First-principles data

baddeleyite-type hafnium dioxide, nearest-neighbor Ti(Hf)–F(O) pair, charge 0, spin 1/2, on the O site with 3 Hf at a mean 2.08 Å, about C1 symmetry, nucleus: Ti with 6 O at 2.00 to 2.32 Å and 1 F at 2.21 Å, part of the defect and with the most spin | DFT-HSE06 (remark: transition-metal guests' couplings missed their lab check; the orbital term is left out, and may be large) | axial ⁴⁷Ti hyperfine coupling b (A∥ = a + 2b) 18.2 MHz